First-principles data

With r2SCAN+rVV10, we obtain for CsH (Cmcm) a donor level depth E_C − E_D (hydrogenic model) of 94.40 meV, an effective donor Bohr radius a_D of 8.2 Å and a static dielectric constant for point-charge screening of 9.3. Calculations on hexagonal YGaO3 (P6_3cm, no. 185) with DFT-r2SCAN yield a donor level depth E_C − E_D (hydrogenic model) of 47.15 meV, an effective donor Bohr radius a_D of 12.2 Å and a static dielectric constant for point-charge screening of 12.3. With DFT-r2SCAN, we obtain for Lu3Ga5O12 garnet a donor level depth E_C − E_D (hydrogenic model) of 32.24 meV, an effective donor Bohr radius a_D of 16.8 Å and a static dielectric constant for point-charge screening of 13.2. Calculations on Ra3Y2O5Se (P4/mmm, no. 123) with DFT-r2SCAN yield a donor level depth E_C − E_D (hydrogenic model) of 4.12 meV, an effective donor Bohr radius a_D of 39.6 Å and a static dielectric constant for point-charge screening of 44.6. Calculations on CdSc2O4 (Fd-3m, no. 227) with DFT (LDA) yield a donor level depth E_C − E_D (hydrogenic model) of 25.55 meV, an effective donor Bohr radius a_D of 17.8 Å and a static dielectric constant for point-charge screening of 15.7. Calculations on monoclinic GaAlO3 (C2/m, no. 12) with DFT-r2SCAN yield a donor level depth E_C − E_D (hydrogenic model) of 67.98 meV, an effective donor Bohr radius a_D of 11.1 Å and a static dielectric constant for point-charge screening of 9.5. Calculations on SrGaO(BO3) (Pccn, no. 56) with DFT-r2SCAN yield a donor level depth E_C − E_D (hydrogenic model) of 207.00 meV, an effective donor Bohr radius a_D of 5.3 Å and a static dielectric constant for point-charge screening of 7.3. Calculations on Rb2In2HfO6 (C2/m, no. 12) with DFT-r2SCAN yield a donor level depth E_C − E_D (hydrogenic model) of 62.27 meV, an effective donor Bohr radius a_D of 10.5 Å and a static dielectric constant for point-charge screening of 11.2. Calculations on akimotoite (MgSiO3) (R-3, no. 148) with DFT-r2SCAN yield a donor level depth E_C − E_D (hydrogenic model) of 86.72 meV, an effective donor Bohr radius a_D of 8.9 Å and a static dielectric constant for point-charge screening of 9.3. With DFT-r2SCAN, we obtain for Ba2HIO6 (Cm, no. 8) a donor level depth E_C − E_D (hydrogenic model) of 120.71 meV, an effective donor Bohr radius a_D of 6.0 Å and a static dielectric constant for point-charge screening of 11.0. With DFT-r2SCAN, we obtain for NaLuO2 (R-3m, no. 166) a donor level depth E_C − E_D (hydrogenic model) of 45.40 meV, an effective donor Bohr radius a_D of 12.2 Å and a static dielectric constant for point-charge screening of 12.9. With DFT-r2SCAN, we obtain for BiIn11Ge12O42 (P-3m1, no. 164) a donor level depth E_C − E_D (hydrogenic model) of 9.56 meV, an effective donor Bohr radius a_D of 33.6 Å and a static dielectric constant for point-charge screening of 22.4. With DFT-r2SCAN, we obtain for ScGaO2(OH)2 (Pm) a donor level depth E_C − E_D (hydrogenic model) of 72.42 meV, an effective donor Bohr radius a_D of 7.6 Å and a static dielectric constant for point-charge screening of 13.0.